Calculations on Pd_Al in α-alumina (charge -2, spin 1/2, about C1 symmetry, nucleus: Pd with 6 O at 2.07 to 2.43 Å, part of the defect and with the most spin) with HSE06 (remark: transition-metal guests' couplings missed their lab check; the orbital term is left out, and may be large) yield a principal ¹⁰⁵Pd hyperfine value (smallest in size) of 16.4 MHz, a principal ¹⁰⁵Pd hyperfine value (middle in size) of 125 MHz, a principal ¹⁰⁵Pd hyperfine value (largest in size) of 174 MHz and a core-polarization part of the isotropic ¹⁰⁵Pd hyperfine coupling of 26.5 MHz.